Calculated properties

Formula; System; Functional; Remark; Result
gas-phase silylation Ir(hfac)(CO)2 + SiH4 → Ir(SiH3)(CO)2 + Hhfac; Hhfac: hexafluoroacetylacetone (enol), hfac: hexafluoroacetylacetonate; ωB97X-D3(BJ); -; "entropy change of the reaction at 298 K and 1 bar 65.8 J/(mol K); vibrational zero-point term in Δ_rH 7.4 kJ/mol"
the gas-phase protolysis HfCl4 + CH3CH2OH → Hf(CH3CH2O)Cl3 + HCl; -; ωB97X-D3(BJ); -; "entropy change of the reaction at 298 K and 1 bar 0.0 J/(mol K); vibrational zero-point term in Δ_rH -10.8 kJ/mol"
bimolecular gas-phase exchange W(CH3)6 + Si2H6 → WH(CH3)5 + CH3SiH2SiH3; -; ωB97X-D3(BJ); -; "entropy change of the reaction at 298 K and 1 bar 32.2 J/(mol K); vibrational zero-point term in Δ_rH 0.8 kJ/mol"
the gas-phase ligand exchange SiH(N(CH3)2)3 + AlCl3 → SiCl(N(CH3)2)3 + AlHCl2; -; ωB97X-D3(BJ); -; "entropy change of the reaction at 298 K and 1 bar 12.0 J/(mol K); vibrational zero-point term in Δ_rH -2.7 kJ/mol"
protonolysis channel of the gas-phase AlH(CH3)2 + CH3C(O)OH reaction leading to Al(CH3C(O)O)(CH3)2 + H2; -; ωB97X-D3(BJ); -; "entropy change of the reaction at 298 K and 1 bar -67.9 J/(mol K); vibrational zero-point term in Δ_rH -13.6 kJ/mol"
gas-phase ligand exchange Rh(EtCp)(cod) + AlH3 → RhH(cod) + AlH2(EtCp); cod: 1,5-cyclooctadiene; ωB97X-D3(BJ); -; "entropy change of the reaction at 298 K and 1 bar 54.5 J/(mol K); vibrational zero-point term in Δ_rH 4.3 kJ/mol"
gas-phase proton-transfer reaction SiCl4 + CH3C(O)OH → SiCl3OC(CH3)(O) + HCl; -; ωB97X-D3(BJ); -; "entropy change of the reaction at 298 K and 1 bar -11.3 J/(mol K); vibrational zero-point term in Δ_rH -11.7 kJ/mol"
gas-phase abstraction Ru(MeCp)2 + Cl → Ru(cyclo[C(CH2)CHCHCHCH])(MeCp) + HCl; -; ωB97X-D3(BJ); -; "entropy change of the reaction at 298 K and 1 bar 30.1 J/(mol K); vibrational zero-point term in Δ_rH -18.7 kJ/mol"
the gas-phase reaction Rh2Cl2(PF3)4 → 2 RhCl(PF3)2; -; PBE0-D3(BJ); not checked against measurements; Δ_rS(298 K, 1 bar) 215 J/(mol K)
gas-phase ligand exchange Rh(Me-amd)(CO)2 + Al(CH3)3 → Rh(CH3)(CO)2 + Al(Me-amd)(CH3)2; Me-amd: N,N'-dimethylacetamidinate; ωB97X-D3(BJ); -; "entropy change of the reaction at 298 K and 1 bar 12.6 J/(mol K); vibrational zero-point term in Δ_rH 0.2 kJ/mol"
the gas-phase protolysis Ru(acac)2(CO)2 + HI → Ru(acac)I(CO)2 + Hacac; Hacac: acetylacetone (enol), acac: acetylacetonate; ωB97X-D3(BJ); -; "entropy change of the reaction at 298 K and 1 bar 49.6 J/(mol K); vibrational zero-point term in Δ_rH 11.6 kJ/mol"
the gas-phase oxidative addition Rh(C2H4)(acac) + H2S → RhH(C2H4)(acac)(SH); acac: acetylacetonate; ωB97X-D3(BJ); -; "entropy change of the reaction at 298 K and 1 bar -154.9 J/(mol K); vibrational zero-point term in Δ_rH 10.0 kJ/mol"